Compound	Space group	Case	Theory	Result
Sb3Al2N5	I-4m2	on the lattice of In3Al2N5	GGA-PBEsol	electronic density of states near the Fermi level (within about 0.2 eV) 0.353 states/eV per atom
Mg₂CdZn₂Se₅	I4̄m2	-	HSE	calculated electronic band gap 2.55 eV